Calculations on a parallel bilayer of BN midway between Ab Bc and Ab Ca stacking (under -4% biaxial strain, stacking listed bottom to top, anions in uppercase) with optB86b-vdW (remark: not checked against measurements; sensitive to the choice of valence shells) yield an energy relative to Ab Bc stacking of 3.69 meV per unit cell and an interlayer spacing between the facing atomic planes of 3.294 Å.